DFT results

formula  space group  method  heat of formation [eV/atom]
Na4CoTeO6  P2/c  r2SCAN+U  -1.7